crystal & symmetry & functional & volume [Å³ per atom] \\
\hline
Li2Ga2S3Se & C2 & LDA & 19.8 \\
HfZrW2V4Ge4 & I4mm & SCAN & 15.2 \\